Computed values

Crystal, Symmetry, System, Method, Remark, Result
U2RuGa8, "P4/mmm, tetragonal", under uniaxial strain of +1.6% in the [001] direction, r²SCAN, not the ground state, density of electronic states g(E) within roughly 0.4 eV on either side of the Fermi level 0.526 states/eV per atom; DOS spin polarization near E_F 19.86 %
Ru3Pd3Al5Sn, "Cmm2, orthorhombic", (001) in-plane biaxial strain of -1%, r²SCAN, -, density of electronic states g(E) within roughly 0.4 eV on either side of the Fermi level 0.242 states/eV per atom; E(ε) − E(0) 3.049 meV/atom; average in-plane stress (tensile positive) -3.398 GPa
Ir3NiSi2, "Fmmm, orthorhombic", -, HSE06, -, density of electronic states g(E) within roughly 0.4 eV on either side of the Fermi level 0.377 states/eV per atom
ZrFe4Al8, "I4/mmm, tetragonal", at 5 GPa, r2SCAN+rVV10, -, density of electronic states g(E) within roughly 0.4 eV on either side of the Fermi level 0.424 states/eV per atom; DOS spin polarization near E_F -23.93 %; maximum site-projected spin moment 1.778 μB
Co3Ag4Cu5, P3m1, -, TM, -, density of electronic states g(E) within roughly 0.4 eV on either side of the Fermi level 0.536 states/eV per atom; DOS spin polarization near E_F -43.41 %; maximum site-projected spin moment 1.853 μB
ScNi2Si3, "I4/mmm, tetragonal", under uniaxial strain of +3% in the [100] direction, WC, -, density of electronic states g(E) within roughly 0.4 eV on either side of the Fermi level 0.494 states/eV per atom
Ni5AgIn9, P31m, -, BEEF-vdW, -, density of electronic states g(E) within roughly 0.4 eV on either side of the Fermi level 0.309 states/eV per atom
Ta2Nb2SiP7, "P1, triclinic", -, SCAN, -, density of electronic states g(E) within roughly 0.4 eV on either side of the Fermi level 0.308 states/eV per atom
Sc4Rh8Zn2AlGa, "I4/mmm, tetragonal", -, OFR2, -, density of electronic states g(E) within roughly 0.4 eV on either side of the Fermi level 0.320 states/eV per atom
Hf2CrSi2, C2/m, no spin, LDA, -, density of electronic states g(E) within roughly 0.4 eV on either side of the Fermi level 0.749 states/eV per atom
SnW2S8, "P-3m1, trigonal", -, rev-vdW-DF2, -, density of electronic states g(E) within roughly 0.4 eV on either side of the Fermi level 0.555 states/eV per atom
CoNiGa2, "P4mm, tetragonal", -, PBEsol, -, "density of electronic states g(E) within roughly 0.4 eV on either side of the Fermi level 0.542 states/eV per atom; VRH shear modulus G 56.73 GPa; E_Hill 154.6 GPa; highest phonon frequency at q = 0 for the cell used in the calculation 249.1 cm⁻¹; E − E(P4/mmm order, 11% unlike pairs) 3.276 meV/atom; ν_H 0.363"